Formula; Case; Functional; Remark; Result
TiN(100) (clean surface); "reaction [C6H6N]* + Si2Cl6 → Cl* + [C6H6N]Si(SiCl3)Cl2 at a full inhibitor layer of aniline (bound by aniline → C6H6N* + ½ H2; 4.5 per nm²), 1.78 nm² cell, gas at 10 Pa"; transition-state theory on optB88-vdW//r²SCAN+rVV10; "not checked against measurements; a higher saddle may lie on the way; its electronic state is in doubt; other bonds change too; with estimated vibrations"; "log10 of the net rate per site in s⁻¹ at 250 °C, ignoring competing reactions -22.2; log10 of the net rate per site in s⁻¹ at 400 °C, ignoring competing reactions -17.6; log10 of the net rate per site in s⁻¹ at 550 °C, ignoring competing reactions -14.6"
amorphous SiO2 film surface with an areal OH density of 4.1/nm²; "bis(ethylcyclopentadienyl)ruthenium adsorbed on a full inhibitor layer of (tert-butyl)(dimethylamino)dimethylsilane (bound by SiMe2(tBu)(NMe2) + H* → SiC6H15* + C2H7N; 2.1 per nm²), 1.45 nm² cell"; transition-state theory on optB88-vdW//r²SCAN+rVV10; "not checked against measurements; one patch of a glass that a learned potential made; the slab has a lower form; with estimated vibrations"; "Arrhenius activation energy of molecular desorption at 250 °C 1.02 eV; log10 k_des (k_des in s⁻¹) for desorption of the intact molecule at 150 °C 6.1; log10 k_des (k_des in s⁻¹) for desorption of the intact molecule at 250 °C 8.4; log10 k_des (k_des in s⁻¹) for desorption of the intact molecule at 350 °C 10.0"
a-Si3N4 with 4.3 F/nm² and 4.3 NH/nm²; "reaction Ru(dmbd)(CO)3 → RuC9H10O3* (in which the surface's Si-N bond parts; Ru(dmbd)(CO)3 = tricarbonyl(2,3-dimethylbutadiene)ruthenium), 1.16 nm² cell, gas at 10 Pa"; transition-state theory on rev-vdW-DF2//r²SCAN+rVV10; "this method missed its lab check on sticking probabilities; its edge-sharing tetrahedra may be unusually reactive; one patch of a glass that a learned potential made; the slab has a lower form; with estimated vibrations"; log10 of the rate constant from the adsorbed state in s⁻¹ at 250 °C -7.2
aminated m-HfO2(001) (3.8 μ-NH2 and 3.8 μ-OH per nm²); "reaction [C4H9S]* + HfCl4 → Cl* + [C4H9S]HfCl3 at a full inhibitor layer of butanethiol (bound by BuSH + NH2* → C4H9S* + NH3; 3.8 per nm²), less one molecule per cell,, 1.06 nm² cell, gas at 10 Pa"; transition-state theory on rev-vdW-DF2//r²SCAN+rVV10; "not checked against measurements; in the adsorbed product the ligand only bridges to the surface; no saddle was found; the product can fall back, so it assumes a further step that takes 1 s; the products lie above the transition state; the slab has a lower form; with estimated vibrations"; "log10 of the net rate per site in s⁻¹ at 150 °C, ignoring competing reactions -7.6; log10 of the net rate per site in s⁻¹ at 250 °C, ignoring competing reactions -2.3; log10 of the net rate per site in s⁻¹ at 350 °C, ignoring competing reactions 1.1"
hydroxylated rutile SnO2(110), with 4.7 terminal OH and 4.7 bridging OH per nm²; reaction O-H* + HfCp(NMe2)3 → O-Hf(C5H5)(NMe2)2* + HNMe2 (HfCp(NMe2)3 = (cyclopentadienyl)tris(dimethylamido)hafnium), 1.29 nm² cell; r²SCAN+rVV10; sensitive to the slab's thickness; final-state (FS) bond length of the new Hf–O bond 2.08 Å
silicon (100)-(2×1) surface in which every dimer carries one NH2 group and one hydrogen atom (NH2 always on the same side of the row); "reaction N-H* + MoO2Cl2 → N-MoOCl2(OH)* at a full inhibitor layer of butanethiol (bound by BuSH + NH2* → C4H9S* + NH3; 3.4 per nm²), less one molecule per cell,, 1.18 nm² cell, gas at 10 Pa"; transition-state theory on rev-vdW-DF2//r²SCAN+rVV10; "not checked against measurements; the product can fall back, so it assumes a further step that takes 1 s; with estimated vibrations"; "log10 of the net rate per site in s⁻¹ at 250 °C, ignoring competing reactions -10.9; log10 of the net rate per site in s⁻¹ at 400 °C, ignoring competing reactions -11.7; log10 of the net rate per site in s⁻¹ at 550 °C, ignoring competing reactions -12.2"
W(110) with a (2×1) array of threefold-coordinated O adatoms at a coverage of 0.5 ML; "reaction HfCl4 → HfCl3* + Cl* at a full inhibitor layer of aniline (bound by aniline → C6H6N* + ½ H2; 3.5 per nm²), 1.70 nm² cell, gas at 10 Pa"; transition-state theory on rev-vdW-DF2//r²SCAN+rVV10; "not checked against measurements; the top may be a constrained point on the way into the layer; with estimated vibrations"; log10 of the rate constant from the adsorbed state in s⁻¹ at 250 °C -3.2
bare Ru(10-10); reaction Hf(NMe2)4 → Hf(NMe2)3* + NMe2* (Hf(NMe2)4 = tetrakis(dimethylamido)hafnium), 0.92 nm² cell; optB88-vdW//r²SCAN+rVV10; "not checked against measurements; its electronic state is in doubt; r2SCAN+rVV10's magnetism here may be an artefact"; reaction energy before product desorption, relative to the separated reactants, with the surface annealed -4.02 eV
bare Cu(111); "reaction [C2H3O2]* + Ru(chd)(CO)3 → [C2H3O2]Ru(chd)(CO)2* + CO (Ru(chd)(CO)3 = tricarbonyl(1,3-cyclohexadiene)ruthenium) at a full inhibitor layer of acetic acid (bound by AcOH → C2H3O2* + ½ H2; 6.7 per nm²), 1.48 nm² cell"; rev-vdW-DF2//r²SCAN+rVV10; not checked against measurements; "reaction energy with the products still adsorbed, referenced to the separated reactants 1.19 eV; overall reaction energy, separated reactants to separated products 1.19 eV"
amorphous Al2O3 with 7.2 OH per nm²; "reaction [C8H17O3P]H* + MoO2Cl2 → [C8H17O3P]MoO2Cl* + HCl at a full inhibitor layer of octylphosphonic acid (bound by OctPO3H2 → OctPO3H2*; 4.5 per nm²), less one molecule per cell,, 1.11 nm² cell"; ωB97M-V//r²SCAN+rVV10; "not checked against measurements; a chelated product may be lower; one patch of a glass that a learned potential made; the reference layer relaxed to a lower form; the slab has a lower form"; overall reaction energy, separated reactants to separated products -0.03 eV
NiAl(110) (clean surface); reaction Ru(tmm)(CO)3 → Ru(CO)3* + tmm* (Ru(tmm)(CO)3 = tricarbonyl(trimethylenemethane)ruthenium), 0.92 nm² cell; RPBE//r²SCAN+rVV10; "r2SCAN+rVV10 missed its lab check on barriers; a higher saddle may lie on the way; the adsorbed molecule has a nearly broken bond; the saddle covers only part of the step; the saddle may be that of another motion"; reaction barrier from the adsorbed state 0.16 eV
Mo(110) with a (2×1) array of threefold-coordinated O adatoms at a coverage of 0.5 ML; "reaction MoO2Cl2 → MoO2Cl* + Cl* at a full inhibitor layer of butanethiol (bound by BuSH → C4H9S* + ½ H2; 5.0 per nm²), 1.82 nm² cell"; rev-vdW-DF2//r²SCAN+rVV10; "not checked against measurements; the inhibitors move aside, over an unknown barrier"; reaction energy with the products still adsorbed, referenced to the separated reactants 0.22 eV
amorphous MoO3 surface bearing 4.1 OH groups per square nanometer, a model of the native oxide on Mo metal; "reaction O-H* + Ru(tmm)(CO)3 → O-Ru(CO)3(tmm·H)* (Ru(tmm)(CO)3 = tricarbonyl(trimethylenemethane)ruthenium) at a full inhibitor layer of aniline (bound by aniline + OH* → C6H6N* + H2O; 2.7 per nm²), less one molecule per cell,, 1.46 nm² cell, gas at 10 Pa"; transition-state theory on rev-vdW-DF2//r²SCAN+rVV10; "not checked against measurements; from a constrained structure, not a true saddle; one patch of a glass that a learned potential made; with estimated vibrations"; "activation energy for reaction out of the adsorbed state from the Arrhenius equation at 250 °C 1.02 eV; log10 of the rate constant from the adsorbed state in s⁻¹ at 250 °C 3.4; base-10 logarithm of the per-site forward rate in s⁻¹ at 250 °C, assuming no reverse reaction -2.8"
MoOCl4-reacted amorphous WO3 (4.1 OH/nm², tungsten native-oxide model), i.e. after O-H* + MoOCl4 → O-MoOCl3* + HCl; reaction MoOCl3* + H2 → MoHOCl2* + HCl, 1.46 nm² cell, gas at 10 Pa; transition-state theory on r²SCAN+rVV10; "not checked against measurements; one patch of a glass that a learned potential made; the precursor's own reaction is doubtful; the reference surface relaxed to a lower form"; "log10(k_des/s⁻¹) of the gaseous product at 250 °C 11.9; log10 of the reaction probability at 250 °C -14.7"
hydroxylated h-La2O3(0001) with 10.0 OH nm⁻²; reaction Ru(tmm)(CO)3 → Ru(tmm)(CO)2* + CO (Ru(tmm)(CO)3 = tricarbonyl(trimethylenemethane)ruthenium), 1.20 nm² cell; HSE06-D3(BJ)//r²SCAN+rVV10; "not checked against measurements; other bonds change too; the slab has a lower form; the surface has many forms, and lower ones may exist"; "reaction energy with the products still adsorbed, referenced to the separated reactants 0.42 eV; overall reaction energy, separated reactants to separated products 0.50 eV; by-product desorption energy 0.08 eV"
disordered RuO2 layer on Ru(0001), with 3.8 OH per nm² (a model of ruthenium's native oxide); trimethylaluminium adsorbed, 1.57 nm² cell, gas at 10 Pa; transition-state theory on rev-vdW-DF2//r²SCAN+rVV10; "not checked against measurements; a lower, reacted state exists; includes a change of the surface's moments; includes a rearrangement of the surface; its electronic state is in doubt; one patch of a glass that a learned potential made"; log10 of the fractional coverage of physisorbed or chemisorbed intact molecules in equilibrium with the gas at 250 °C, not counting reactions -0.3
θ-TaN(0001) with a complete NH layer occupying the sites of the next N layer; aniline adsorbed, 0.89 nm² cell; rev-vdW-DF2//r²SCAN+rVV10; "not checked against measurements; a structure isn't fully relaxed; its electronic state is in doubt"; adsorption energy for molecular (undissociated) adsorption, negative if favourable -0.50 eV